Simulation summary

Crystal	Symmetry	Theory	Remark	Result	measured
V4Mo3Rh	Pmmm, No. 47	r²SCAN	-	Fermi-level density of states 0.64 per eV per atom	-
VCo3In2	P4/mmm, No. 123	r²SCAN	-	450 nm reflectance 55 %; 550 nm reflectance 54 %; 633 nm reflectance 52 %; 650 nm reflectance 53 %	-
Ba6Sr3Ir	Cmcm, No. 63	r²SCAN	-	barium 5p occupation number per atom 6.0; occupied Ba 5p band centre relative to EF -14.44 eV; iridium 5d occupation number per atom 8.9; occupied Ir 5d band centre relative to EF -1.92 eV	-
C7H14ClNO6	P-1	r2SCAN+rVV10 shifted to the HSE06 gap	-	index of refraction at 41° to the a-axis for a wavelength of 589 nm 1.54; principal refractive index at 589 nm (46° from b) 1.62; principal refractive index at 589 nm (51° from b) 1.64	-
Fe2CoCuN	P4/mmm	r²SCAN	-	N_3d(EF) of Fe in states/(eV·Fe atom) 1.17; N_3d(EF) of Co in states/(eV·Co atom) 0.96; N_3d(EF) of Cu in states/(eV·Cu atom) 0.23; N_2p(EF) of N in states/(eV·N atom) 0.11	-
La4PtZn3	P4/mmm, No. 123	r²SCAN	-	wavelength at the reflectance minimum 720 nm; reflectance R(λ_dip) 58 %	-
Ba2MnS3	Cmcm, No. 63	r2SCAN+rVV10	-	mh* along c 1.4 m₀; hole effective mass along the b axis 3.8 m₀; a-axis hole effective mass 19 m₀	-
TiCu6Zn	C2/m, No. 12	r²SCAN	-	450 nm reflectance 64 %; 550 nm reflectance 61 %; 633 nm reflectance 59 %; 650 nm reflectance 59 %	-
Rb2CeThSe4	P2/m	r2SCAN+rVV10	-	DOS at EF with SOC 0.67 per eV per atom	-
C12H12IN3O	P-1, No. 2	r2SCAN+rVV10 shifted to the HSE06 gap	-	photon energy at which the direct absorption coefficient reaches 1 μm⁻¹ 4.05 eV; calculated absorption onset energy minus bandgap 0.35 eV; photon energy at which the direct absorption coefficient reaches 10 μm⁻¹ 4.11 eV; α at 589 nm (direct transitions only) 0.00 per μm; ideal solar cell efficiency for a 0.5 μm thick absorber with direct absorption only 0.0 %	-
Sc2Fe9Ga8	R-3m, No. 166	r²SCAN	-	maximum spin moment within an atomic sphere 2.44 μ_B	-
uranium oxytelluride	P4/nmm, No. 129	r²SCAN	-	shear modulus 43.6 GPa; Young's modulus of elasticity 106 GPa; Poisson's coefficient ν 0.22; density 10.2 g/cm³; bulk modulus −V(∂P/∂V) 44.2 GPa; Ranganathan–Ostoja-Starzewski anisotropy index 4.0	density = 10.55 g/cm³ (tetragonal)
CaMg3Si3O10	P-1	r2SCAN shifted to the HSE06 gap	-	n∞ 1.66; electronic contribution to the dielectric constant 2.76; real refractive index (589 nm) 1.67; birefringence in the long-wavelength limit 0.013; double refraction for 589 nm light 0.014; constringence 70	-
C8H5F3N2O	P-1, No. 2	r2SCAN+rVV10 shifted to the HSE06 gap	-	principal refractive index at 589 nm (20° from b) 1.49; index of refraction at 34° to the a-axis for a wavelength of 589 nm 1.80; n (λ = 589 nm, E at 15° to c) 2.16	-
CaLaMg2Ni	P4/mmm	r²SCAN	-	mean net atomic charge of Ca from Bader analysis 1.08 e; mean net atomic charge of La from Bader analysis 0.74 e; mean net atomic charge of Mg from Bader analysis 0.68 e; mean net atomic charge of Ni from Bader analysis -3.18 e	-
Cu2TiV3(PO4)6	P1, No. 1	r2SCAN+U	-	phosphorus 3p occupation number per atom 1.0; occupied P 3p band centre relative to EF -7.14 eV; oxygen 2p occupation number per atom 5.0; occupied O 2p band centre relative to EF -4.92 eV	-
C26H20N2S6	P-1	r2SCAN+rVV10	-	formation enthalpy 0.01 eV atom⁻¹	-
Ba6NiAg	P-31c, No. 163	r²SCAN	-	Fermi-level density of states 0.70 per eV per atom	-
PdZn2Al	P63/mmc	r²SCAN	-	formation enthalpy -0.41 eV atom⁻¹	-
V2Pd8Ga	C2/m, No. 12	r²SCAN	-	mean net atomic charge of V from Bader analysis 1.20 e; mean net atomic charge of Pd from Bader analysis -0.38 e; mean net atomic charge of Ga from Bader analysis 0.63 e	-
Bi2CuSbO6	P21/c	r²SCAN	-	bulk modulus −V(∂P/∂V) 59.1 GPa	-
K3NpSn2Se6	C2/m, No. 12	r2SCAN+rVV10	-	potassium 3p occupation number per atom 6.0; occupied K 3p band centre relative to EF -14.10 eV; neptunium 6d occupation number per atom 2.3; neptunium 5f occupation number per atom 3.9; occupied Np 5f band centre relative to EF -1.25 eV; tin 5s occupation number per atom 1.8	-
ScMg5Pd4	P4/mmm	r²SCAN	metallic, and in good metals electrons carry most of the heat	bulk/shear modulus ratio 2.63; speed of longitudinal sound waves 4.68 km s⁻¹; transverse sound velocity 2.35 km s⁻¹; average sound velocity 2.63 km s⁻¹; Debye characteristic temperature 304 K; minimum lattice thermal conductivity κ_min 0.78 W m⁻¹ K⁻¹	-
titanium ditelluride	P6_3mc, No. 186	r2SCAN+rVV10	-	absorption cross section per particle volume (C_abs/V) for a small sphere immersed in water, 400 to 700 nm 13 μm²/μm³; absorption cross section per particle volume (C_abs/V) for a small sphere immersed in water, 700 to 1350 nm 7.7 μm²/μm³	-
La3IrBr3	I4_132, No. 214	r2SCAN+rVV10	-	EFG tensor eigenvalue Vzz for La -4.28 ×10²¹ V/m²; electric field gradient asymmetry η at the lanthanum nucleus 0.98; magnitude of the La quadrupole coupling constant 21.3 MHz; highest La NQR frequency 4.10 MHz; EFG tensor eigenvalue Vzz for Br 3.91 ×10²¹ V/m²; electric field gradient asymmetry η at the bromine nucleus 0.35	-
CaPd4AlSn2	R-3m, No. 166	r²SCAN	metallic, and in good metals electrons carry most of the heat	bulk/shear modulus ratio 2.64; speed of longitudinal sound waves 3.76 km s⁻¹; transverse sound velocity 1.89 km s⁻¹; average sound velocity 2.12 km s⁻¹; Debye characteristic temperature 237 K; minimum lattice thermal conductivity κ_min 0.59 W m⁻¹ K⁻¹	-
Cu2ZnIn2S5	Cm, No. 8	r2SCAN with spin–orbit coupling	-	SOC-induced valence-band spin splitting 0.00 meV; spin-splitting parameter α of the valence band 0.06 eV Å; energy separation of the spin-split conduction bands 0.00 meV; coefficient α of the linear-in-k spin splitting in the conduction band 0.10 eV Å	-
SrAg2(CO3)2	P-3, No. 147	r2SCAN+rVV10	-	EFG tensor eigenvalue Vzz for C 3.00 ×10²¹ V/m²; electric field gradient asymmetry η at the carbon nucleus 0.00; EFG tensor eigenvalue Vzz for O 12.1 ×10²¹ V/m²; electric field gradient asymmetry η at the oxygen nucleus 0.70; magnitude of the O quadrupole coupling constant 7.51 MHz; highest O NQR frequency 2.09 MHz	-
CaYIr	F-43m, No. 216	r²SCAN	-	N_3d(EF) of Ca in states/(eV·Ca atom) 0.081; N_4d(EF) of Y in states/(eV·Y atom) 0.14; N_5d(EF) of Ir in states/(eV·Ir atom) 0.014	-
Y2Mg7	R-3m, No. 166	r²SCAN	-	yttrium 4d occupation number per atom 2.5; occupied Y 4d band centre relative to EF -1.09 eV	-
BaMg2Ag2Ga2	R-3m, No. 166	r²SCAN	-	N_5d(EF) of Ba in states/(eV·Ba atom) 0.56; N_4d(EF) of Ag in states/(eV·Ag atom) 0.079; N_4s(EF) of Ga in states/(eV·Ga atom) 0.041; N_4p(EF) of Ga in states/(eV·Ga atom) 1.29	-
RhZr3S6	R-3, No. 148	r²SCAN	-	C15 -6.8 GPa	-